Fe₄PtNi₃ (space group Cmmm, #65) was studied in EAM (force field), where its bulk modulus equals 157 GPa. W₂Mo₃ (space group R3̄m, #166) (at 2.5 GPa) was studied in PET-OMAD-S (machine-learned potential), where its volume equals 15.8 Å³ per atom. HfNbO₄ (space group P4̄m2, #115) (+1% uniaxial strain along [001]) was studied in DFT-PBEsol, where its volume equals 10.6 Å³ per atom. Within GFN1-xTB (tight binding), Mo₃ReS₈ (space group Imm2, #44) (remark: doubtful: it relaxed to a cell whose proportions differ from the given one's by over 8%) is found to have a lowest optical phonon at the zone centre (negative if imaginary) of 18.35 cm⁻¹. BaSrHf₂O₆ (space group P4/mmm, #123) (+1% uniaxial strain along [110]) was studied in HSE06@PBE (remark: doubtful: the cells may differ in a second way, such as a distortion that only some of them made, so their differences needn't come from the stated change), where its computed smallest direct gap equals 5.595 eV. Within PBE0@PBE, a sheet of WSSe (+3% uniaxial strain in its plane, at right angles to a shortest lattice vector) is found to have a computed smallest direct gap of 2.735 eV. Within DFT-PBE, GeSiO₄ (space group I4̄, #82) is found to have an electron effective mass of 0.55 electron masses. Within DFT-PBEsol, InScN2 (space group P-4m2) (+1% biaxial strain in the (001) plane, other dimensions held) is found to have an energy relative to the unstrained cell of 2.530 meV/atom and a mean in-plane stress, positive in tension of 2.952 GPa. Ag₃Sb (space group Pmmn, #59) (+1% biaxial strain in the (010) plane) was studied in DFT-PBE, where its longest distance from Sb to its first shell of neighbours equals 3.161 Å and its strain normal to the (010) plane equals -1.097 %. Within DFT-PBEsol, Lu₂ScAlO₆ (space group R3̄, #148) (R-3 order with 73% unlike pairs) is found to have a lattice constant a of 5.435 Å, a lattice constant c of 13.13 Å, a density of 7.681 g/cm³ and a mean distance to the nearest neighbour of 1.980 Å. Within DFT-PBEsol, AuCuSn2 (space group P-3m1) is found to have a formation energy of -0.15 eV per atom. SiGe (space group Pm, #6) (-3% uniaxial strain along [001], other dimensions held) was studied in GFN1-xTB (tight binding), where its lowest optical phonon at the zone centre (negative if imaginary) equals 49.58 cm⁻¹. Within HSEsol, LiScS₂ (space group P3m1, #156) (+1.5% biaxial strain in the (0001) plane) is found to have a computed band gap of 1.79 eV. A two-dimensional crystal of MnFeBr₄ (on the lattice of MnFeCl4) was studied in PBEsol+U, where its magnetic moment equals 1.50 μB per atom. Within SevenNet-l3i5 (machine-learned potential), BaCaHf2O6 (space group P4/mmm) is found to have a shear modulus (Hill average) of 88.18 GPa, a Young's modulus (Hill average) of 224.0 GPa, an elastic constant C11 of 326.1 GPa, an elastic constant C12 of 83.61 GPa, an elastic constant C13 of 77.75 GPa and an elastic constant C33 of 329.6 GPa. PtPdGeSi (space group Pmn21) (+1% uniaxial strain along [001]) was studied in DFT-PBEsol, where its computed band gap equals 0.00 eV.